DFT results

Compound  Symmetry  Theory  States at the Fermi level [per eV per atom]
Ba8RhAg2  #12  r2SCAN+rVV10  0.70
LaIr2Sn4  Pnma  DFT-r2SCAN  0.25
CuSnSbS4  Imma  DFT-r2SCAN  0.19
CuNi3Sn2S8  #44  DFT-r2SCAN  0.42
Sr3ScIn4  #123  DFT-r2SCAN  0.56
La2ScCu  #99  DFT-r2SCAN  1.10
Mn2FeGe  #216  DFT-r2SCAN  0.59
LaIrPtAl2  P4/nmm  DFT-r2SCAN  0.55
Sc20O19  #87  DFT-r2SCAN  0.41
Ba2PdP2  C2/m  r2SCAN+rVV10  0.50
LiRuAs  #129  DFT-r2SCAN  0.31
ScHf2Rh2  Cmcm  DFT-r2SCAN  0.63